{"formula": "AlSnBa2", "sg": "#160", "xc": "TM", "remark": "doubtful", "average DOS within approximately ±0.2 eV of the Fermi level [states/eV per atom]": 0.806, "mean magnitude of the group velocity on the Fermi surface [10⁵ m/s]": 3.132}
{"formula": "Ag2BaGe2", "sg": "#139", "xc": "LDA (VWN)", "average DOS within approximately ±0.2 eV of the Fermi level [states/eV per atom]": 0.366}
{"formula": "Ba3Ge2Si2", "sg": "#71", "case": "external pressure of 6 GPa", "xc": "r2SCAN-L", "average DOS within approximately ±0.2 eV of the Fermi level [states/eV per atom]": 0.496}
{"formula": "FeV3", "sg": "#223", "xc": "DFT-r2SCAN", "remark": "doubtful", "average DOS within approximately ±0.2 eV of the Fermi level [states/eV per atom]": 0.730}
{"formula": "Ga2AgMg6", "sg": "#189", "case": "cell parameters taken from Mg6CuGa2", "xc": "DFT-r2SCAN", "average DOS within approximately ±0.2 eV of the Fermi level [states/eV per atom]": 0.334}
{"formula": "Nb2W7", "sg": "P-3m1", "xc": "DFT (LDA)", "remark": "doubtful", "average DOS within approximately ±0.2 eV of the Fermi level [states/eV per atom]": 0.413}
{"formula": "FeMn", "sg": "#183", "xc": "EV93", "average DOS within approximately ±0.2 eV of the Fermi level [states/eV per atom]": 1.031, "near-EF spin polarization [%]": -25.63, "maximum site-projected spin moment [μB]": 3.522}
{"formula": "ZnCu", "sg": "#59", "xc": "vdW-DF-cx", "average DOS within approximately ±0.2 eV of the Fermi level [states/eV per atom]": 0.264}
{"formula": "Ga4CoIrSc2", "sg": "#38", "xc": "DFT-PBEsol", "average DOS within approximately ±0.2 eV of the Fermi level [states/eV per atom]": 0.683}
{"formula": "Ni2Se3", "sg": "#148", "case": "-0.5% biaxial strain parallel to (0001)", "xc": "DFT-PBEsol", "average DOS within approximately ±0.2 eV of the Fermi level [states/eV per atom]": 0.564, "strain energy [meV/atom]": 0.536, "average in-plane stress (tensile positive) [GPa]": -0.886}
{"formula": "NbMn2Fe", "sg": "P4/mmm", "case": "on the lattice of NbRu2Fe", "xc": "DFT-HSE06", "average DOS within approximately ±0.2 eV of the Fermi level [states/eV per atom]": 0.511, "near-EF spin polarization [%]": -36.56, "maximum site-projected spin moment [μB]": 3.549}
{"formula": "NbS2", "sg": "R-3m", "case": "+1.5% uniaxial strain along [1-100]", "xc": "rVV10", "average DOS within approximately ±0.2 eV of the Fermi level [states/eV per atom]": 0.674, "mean magnitude of the group velocity on the Fermi surface [10⁵ m/s]": 3.991, "strain energy [meV/atom]": 1.777, "tension-positive uniaxial stress [GPa]": 1.851}
{"formula": "hexagonal molybdenum monophosphide", "xc": "DFT-PBEsol", "average DOS within approximately ±0.2 eV of the Fermi level [states/eV per atom]": 0.387, "mean magnitude of the group velocity on the Fermi surface [10⁵ m/s]": 6.268}
{"formula": "MnCrVGe", "sg": "#216", "xc": "DFT-PBEsol", "remark": "doubtful", "average DOS within approximately ±0.2 eV of the Fermi level [states/eV per atom]": 0.806, "mean magnitude of the group velocity on the Fermi surface [10⁵ m/s]": 2.013, "near-EF spin polarization [%]": -70.53, "G_VRH [GPa]": 93.64, "modulus of elasticity (Hill average) [GPa]": 246.4, "C11 [GPa]": 304.5}
{"formula": "In2S (diindium sulfide)", "sg": "#12", "xc": "DFT-r2SCAN", "remark": "doubtful", "average DOS within approximately ±0.2 eV of the Fermi level [states/eV per atom]": 0.207}
{"formula": "Sn4C2TeSe", "sg": "#187", "xc": "N12", "remark": "doubtful: it relaxed to a cell whose proportions differ from the given one's by over 8%", "average DOS within approximately ±0.2 eV of the Fermi level [states/eV per atom]": 0.361}
{"formula": "gamma-Nb4N3", "sg": "#139", "xc": "DFT-PBEsol", "average DOS within approximately ±0.2 eV of the Fermi level [states/eV per atom]": 0.408}
{"formula": "AgHgCdSiS4", "sg": "I-4", "xc": "GAM", "average DOS within approximately ±0.2 eV of the Fermi level [states/eV per atom]": 0.598}
{"formula": "L12 Rh3Ti", "case": "+1.8% shear deformation between [110] and [001]", "xc": "LAK", "average DOS within approximately ±0.2 eV of the Fermi level [states/eV per atom]": 0.883, "mean magnitude of the group velocity on the Fermi surface [10⁵ m/s]": 4.131, "strain energy [meV/atom]": 2.323, "τ_shear [GPa]": 2.831}
{"formula": "HfMo2Mn", "sg": "F-43m", "xc": "vdW-DF3-opt1", "average DOS within approximately ±0.2 eV of the Fermi level [states/eV per atom]": 0.773, "mean magnitude of the group velocity on the Fermi surface [10⁵ m/s]": 4.038}
{"formula": "SnAgGe2Te4", "sg": "#10", "case": "uniaxially strained by +1.5% along [010]", "xc": "DFT-HSE06", "average DOS within approximately ±0.2 eV of the Fermi level [states/eV per atom]": 0.347}
{"formula": "MnKOSe", "sg": "#129", "xc": "DFT-PBEsol", "remark": "not the ground state", "average DOS within approximately ±0.2 eV of the Fermi level [states/eV per atom]": 0.612, "near-EF spin polarization [%]": 97.45, "maximum site-projected spin moment [μB]": 3.796}
{"formula": "Heusler Co2MnSi", "sg": "#225", "case": "-1.2% biaxial strain parallel to (001)", "experiment": "unstrained Co2MnSi (Heusler, Fm-3m): ordered moment 3.57 μB (for Mn)", "xc": "DFT-HSE06", "average DOS within approximately ±0.2 eV of the Fermi level [states/eV per atom]": 0.195, "near-EF spin polarization [%]": 73.27, "maximum site-projected spin moment [μB]": 3.414}
{"formula": "In3Cu2Ti3", "sg": "#189", "xc": "DFT-HSE06", "average DOS within approximately ±0.2 eV of the Fermi level [states/eV per atom]": 0.375, "near-EF spin polarization [%]": -78.31, "maximum site-projected spin moment [μB]": 0.303}
{"formula": "Zn4Mn2Sc", "sg": "#139", "xc": "DFT-r2SCAN", "remark": "not the ground state", "average DOS within approximately ±0.2 eV of the Fermi level [states/eV per atom]": 0.500, "near-EF spin polarization [%]": -36.64, "G_VRH [GPa]": 50.99, "modulus of elasticity (Hill average) [GPa]": 128.7, "C11 [GPa]": 169.6, "C12 [GPa]": 65.00}
{"formula": "Co3Fe", "sg": "#123", "xc": "DFT-r2SCAN", "average DOS within approximately ±0.2 eV of the Fermi level [states/eV per atom]": 0.657, "near-EF spin polarization [%]": -58.96, "maximum site-projected spin moment [μB]": 2.955}
{"formula": "IrRe3", "sg": "#221", "xc": "LDA+SOC", "average DOS within approximately ±0.2 eV of the Fermi level [states/eV per atom]": 0.736, "mean magnitude of the group velocity on the Fermi surface [10⁵ m/s]": 5.341}
{"formula": "FeCo3Pd3", "sg": "Imm2", "case": "at 4 GPa", "xc": "DFT-PBEsol", "average DOS within approximately ±0.2 eV of the Fermi level [states/eV per atom]": 0.827, "near-EF spin polarization [%]": -67.22, "maximum site-projected spin moment [μB]": 2.780}
{"formula": "HgAsP", "sg": "#5", "case": "uniaxially strained by -2.4% along [010]", "xc": "DFT-HSE06", "average DOS within approximately ±0.2 eV of the Fermi level [states/eV per atom]": 0.223}
{"formula": "Sc6RuSe2", "sg": "P-62m", "case": "at 6 GPa", "xc": "DFT-PBEsol", "average DOS within approximately ±0.2 eV of the Fermi level [states/eV per atom]": 0.920}
{"formula": "Sn4AgPt3Ba2", "sg": "#115", "xc": "DFT-PBEsol", "average DOS within approximately ±0.2 eV of the Fermi level [states/eV per atom]": 0.497}
{"formula": "Zr5Te4", "sg": "#87", "case": "+1.6% biaxial strain parallel to (001)", "xc": "DFT (LDA)", "average DOS within approximately ±0.2 eV of the Fermi level [states/eV per atom]": 0.665}